Computed values

diamond (Fd-3m) with In on 3.12% of the C sites (5.5×10²¹ cm⁻³), periodic array of neutral dopants, at the undoped r2SCAN lattice, no spin-orbit coupling; TASK on r2SCAN geometries (remark: not checked against measurements; its carriers are neither clearly free nor bound); energy of the lowest split conduction-band-edge level in the doped crystal relative to the undoped edge: 0.207 eV; spectral weight of the lowest level of the split conduction band edge: 73 %; shift of the second-lowest split CBM level upon doping: 1.192 eV; fraction of conduction-band-edge spectral weight in the second lowest of the split levels: 10 %